Computed values

With DFT (r2SCAN), we obtain for the Nb$_{Ta}^{0}$ defect (site 2 of 3) in Ta$_{5}$Nb$_{7}$ (space group Cmmm) (24-site supercell) a density of states within about 0.4 eV of the Fermi level of 1.342 states/eV per atom.